First-principles data

Compound, Case, Method, Remark, Segregation energy from a substitutional site in bulk Cu (negative if bound) (most stable site) [eV]
Cr at the Σ3 (111)[1-10] symmetric tilt grain boundary in fcc Cu, one solute atom per 0.66 nm², r2SCAN meta-GGA, this method missed its lab check, 0.03